Computed values

According to r2SCAN+rVV10, AgCuInGaS4(101) surface in I-4, tetragonal has a γ_surf of 0.62 J/m^2.
At the r2SCAN meta-GGA level, Nb3Rh11Cu4(010) surface in Cmmm, orthorhombic shows a γ_surf of 1.83 J/m^2.
According to r2SCAN+U, the (100) surface of MnCr2O4 in Fd-3m has a γ_surf of 1.52 J/m^2.
At the r2SCAN meta-GGA level, BePtBr6(1-10) surface in P1, triclinic shows a γ_surf of 0.04 J/m^2.